Calculated properties

Task: estimate the r2SCAN result for In2Al2AsSb3 [Imm2] (at 1 GPa).
Answer: calculated band gap 0.00 eV